Computed values

1. BaLu2O4 (Fd-3m): r²SCAN mean on site force constant (Ba) 142 N/m, mean on site force constant (Lu) 219 N/m, mean on site force constant (O) 149 N/m
2. NiS6F2 (C2/m): r2SCAN+rVV10 mean on site force constant (Ni) 304 N/m, mean on site force constant (S) 170 N/m, mean on site force constant (F) 125 N/m
3. MnInAlSe4 (I-4): r2SCAN+rVV10 mean on site force constant (Mn) 103 N/m, mean on site force constant (In) 143 N/m, mean on site force constant (Al) 172 N/m, mean on site force constant (Se) 125 N/m
4. Ti2(PO4)3 (R-3c): r²SCAN mean on site force constant (Ti) 221 N/m, mean on site force constant (P) 821 N/m, mean on site force constant (O) 326 N/m
5. Ba2B2O5 (P21/c): r²SCAN mean on site force constant (Ba) 105 N/m, mean on site force constant (B) 605 N/m, mean on site force constant (O) 311 N/m
6. ScPtSi (Pnma): r²SCAN mean on site force constant (Sc) 112 N/m, mean on site force constant (Pt) 155 N/m, mean on site force constant (Si) 159 N/m
7. ScZr3F15 (R-3c): r²SCAN mean on site force constant (Sc) 292 N/m, mean on site force constant (Zr) 419 N/m, mean on site force constant (F) 130 N/m
8. CH6N2 (P21/c): r2SCAN+rVV10 mean on site force constant (C) 829 N/m, mean on site force constant (H) 243 N/m, mean on site force constant (N) 697 N/m
9. NaLiSe (Pnma): r²SCAN mean on site force constant (Na) 34 N/m, mean on site force constant (Li) 43 N/m, mean on site force constant (Se) 72 N/m
10. famatinite-type Cu3AsSe4: r²SCAN mean on site force constant (Cu) 73 N/m, mean on site force constant (As) 146 N/m, mean on site force constant (Se) 117 N/m
11. YZnF5 (C2/c): r²SCAN mean on site force constant (Y) 272 N/m, mean on site force constant (Zn) 191 N/m, mean on site force constant (F) 107 N/m
12. Ta2Ni21B6 (Fm-3m): r²SCAN mean on site force constant (Ta) 185 N/m, mean on site force constant (Ni) 188 N/m, mean on site force constant (B) 170 N/m
13. Mg2Sn2As3P (C2): r2SCAN+rVV10 mean on site force constant (Mg) 97 N/m, mean on site force constant (Sn) 173 N/m, mean on site force constant (As) 142 N/m, mean on site force constant (P) 150 N/m
14. V2GaC (P63/mmc): r²SCAN mean on site force constant (V) 276 N/m, mean on site force constant (Ga) 112 N/m, mean on site force constant (C) 306 N/m
15. Rb2Mn(SO4)2·6H2O (P21/c): r2SCAN+U mean on site force constant (Rb) 32 N/m, mean on site force constant (Mn) 158 N/m, mean on site force constant (H) 257 N/m, mean on site force constant (S) 1226 N/m, mean on site force constant (O) 434 N/m
16. Ni3MnS4 (P-43m): r²SCAN mean on site force constant (Ni) 141 N/m, mean on site force constant (Mn) 317 N/m, mean on site force constant (S) 165 N/m
17. Ca2GaSbSe5 (Cmc21): r2SCAN+rVV10 mean on site force constant (Ca) 50 N/m, mean on site force constant (Ga) 158 N/m, mean on site force constant (Sb) 106 N/m, mean on site force constant (Se) 92 N/m
18. In2S3 (I41/amd): r²SCAN mean on site force constant (In) 128 N/m, mean on site force constant (S) 119 N/m
19. Sc2MgGa2 (P4/mbm): r²SCAN mean on site force constant (Sc) 89 N/m, mean on site force constant (Mg) 70 N/m, mean on site force constant (Ga) 101 N/m
20. YPt4In4 (P63/mmc): r²SCAN mean on site force constant (Y) 119 N/m, mean on site force constant (Pt) 110 N/m, mean on site force constant (In) 121 N/m
21. NaCl-type InTe: r2SCAN+rVV10 mean on site force constant (In) 48 N/m, mean on site force constant (Te) 57 N/m
22. monoclinic Cu2GeS3: r²SCAN mean on site force constant (Cu) 68 N/m, mean on site force constant (Ge) 211 N/m, mean on site force constant (S) 154 N/m
23. Ba3Sn2MoO9 (C2/m): r2SCAN+U mean on site force constant (Ba) 111 N/m, mean on site force constant (Sn) 408 N/m, mean on site force constant (Mo) 400 N/m, mean on site force constant (O) 167 N/m
24. LaPdAs (P63/mmc): r²SCAN mean on site force constant (La) 85 N/m, mean on site force constant (Pd) 84 N/m, mean on site force constant (As) 118 N/m